Relaxed structures from a DFT study of interstitial Zn in HfZrO4 (P-1)

They can include metastable forms and reference structures, such as a clean host or a free molecule. Learned potentials proposed many of the starting structures, and made any amorphous part.

A periodic cell (Hf12O48ZnZr12, charge +2), relaxed in r2SCAN with forces of up to 0.17 eV/Å left:
73
Lattice="-6.0065 5.1987 -5.2178 -6.0416 -5.2094 -5.2139 -3.3502 0.0228 10.493" pbc="T T T"
O -8.501 -0.857 -7.009
Zr -10.262 0.206 -6.7
Hf -7.38 -2.395 -6.287
Hf -7.379 2.824 -6.276
O -9.099 1.765 -6.03
O -10.914 -1.288 -5.311
O -6.308 1.294 -5.158
O -6.266 -3.907 -5.085
O -11.398 1.274 -5.078
O -8.069 -1.757 -4.413
O -8.104 3.457 -4.388
Hf -4.729 -2.884 -4.073
Hf -9.832 -2.806 -4.117
Hf -9.831 2.385 -4.112
Zr -12.05 -0.232 -3.679
Zr -6.936 -0.205 -3.68
O -8.664 0.859 -3.428
O -10.464 -1.371 -2.703
O -5.308 -1.358 -2.712
O -5.329 3.85 -2.703
O -5.848 -3.851 -2.465
O -10.96 1.349 -2.477
O -5.798 1.355 -2.511
O -7.629 -0.874 -1.776
O -2.462 -0.819 -1.758
O -7.632 4.332 -1.774
O -12.763 -0.905 -1.742
Zr -9.374 0.2 -1.503
Zr -4.239 0.21 -1.488
Zr -14.441 0.237 -1.424
Hf -6.461 -2.383 -1.058
Hf -6.453 2.819 -1.075
O -8.189 -3.45 -0.77
O -8.18 1.746 -0.813
O -3.045 1.766 -0.833
O -10.063 -1.3 -0.096
O -4.896 -1.266 -0.083
O -10.507 1.267 0.105
O -5.357 1.28 0.132
O -12.399 -1.768 0.835
O -7.216 -1.716 0.849
O -7.205 3.475 0.806
Hf -8.931 2.42 1.048
Hf -8.911 -2.803 1.106
Zr -11.231 -0.236 1.497
Zr -0.918 -0.21 1.539
Zr -6.011 -0.2 1.555
O -7.773 -4.325 1.85
O -12.935 0.836 1.836
O -7.779 0.904 1.786
O -2.639 0.886 1.806
O -4.473 -1.357 2.539
O -9.608 -1.335 2.499
O -9.477 3.842 2.584
O -10.175 1.434 2.667
O -10.043 -3.826 2.807
O -4.943 1.352 2.755
O -6.797 -0.849 3.527
Zr -8.706 0.29 3.512
Zr -3.337 0.237 3.731
Hf -5.543 -2.423 4.149
Hf -5.564 2.793 4.16
O -7.275 -3.443 4.503
O -7.305 1.631 4.479
O -4.003 -1.269 5.159
O -9.037 -1.184 5.17
O -9.124 3.949 5.187
O -4.464 1.27 5.39
Zn -7.181 -0.225 5.452
O -6.259 -1.767 6.158
Hf -8.105 2.456 6.358
Zr -4.922 -0.182 6.906
O -6.842 0.867 7.033

A periodic cell (Hf12O48ZnZr12), relaxed in r2SCAN with forces of up to 0.16 eV/Å left:
73
Lattice="-6.0065 5.1987 -5.2178 -6.0416 -5.2094 -5.2139 -3.3502 0.0228 10.493" pbc="T T T"
O -8.558 -0.885 -7.06
Zr -10.292 0.208 -6.734
Hf -7.42 -2.417 -6.359
Hf -7.289 2.822 -6.308
O -9.059 1.737 -6.071
O -10.935 -1.273 -5.319
O -6.359 -3.949 -5.152
O -11.387 1.272 -5.119
O -6.234 1.273 -5.087
O -8.123 -1.756 -4.414
O -8.083 3.418 -4.402
Hf -9.821 2.39 -4.159
Hf -9.839 -2.821 -4.122
Zr -12.044 -0.233 -3.676
Zr -6.955 -0.206 -3.716
O -8.678 0.866 -3.43
O -5.363 -1.361 -2.756
O -10.45 -1.367 -2.711
O -5.31 3.848 -2.704
O -5.86 -3.86 -2.53
O -10.956 1.361 -2.483
O -5.85 1.361 -2.49
O -7.658 -0.869 -1.796
O -7.644 4.306 -1.794
O -12.707 -0.859 -1.732
O -2.417 -0.702 -1.634
Zr -14.487 0.205 -1.464
Zr -9.379 0.224 -1.498
Zr -4.236 0.232 -1.515
Hf -6.489 -2.39 -1.103
Hf -6.471 2.81 -1.065
O -8.184 -3.494 -0.814
O -8.214 1.741 -0.773
O -3.112 1.809 -0.826
O -10.018 -1.295 -0.101
O -4.901 -1.289 -0.141
O -5.379 1.284 0.112
O -10.574 1.271 0.186
O -7.232 -1.738 0.766
O -7.211 3.481 0.816
O -12.334 -1.777 0.858
Hf -8.924 -2.864 1.095
Hf -8.936 2.414 1.147
Zr -11.108 -0.346 1.536
Zr -0.921 -0.252 1.516
Zr -6.044 -0.219 1.478
O -7.729 -4.306 1.832
O -12.909 0.922 1.78
O -7.732 0.899 1.813
O -2.646 0.858 1.781
Zn -11.687 2.405 1.896
O -9.575 -1.412 2.503
O -4.444 -1.353 2.474
O -9.317 3.899 2.606
O -10.068 -3.857 2.746
O -4.942 1.346 2.738
O -9.958 1.224 2.817
O -6.774 -0.924 3.326
Zr -3.369 0.207 3.716
Zr -8.426 0.213 3.761
Hf -5.613 -2.363 4.086
Hf -5.551 2.794 4.153
O -7.326 -3.443 4.442
O -7.264 1.731 4.471
O -9.239 -1.274 5.103
O -4.064 -1.308 5.121
O -9.078 3.952 5.211
O -4.448 1.253 5.354
O -6.608 -1.535 5.857
Hf -8.254 -2.77 6.24
Hf -8.036 2.384 6.378
Zr -5.113 -0.255 6.863
O -6.862 0.889 7.091
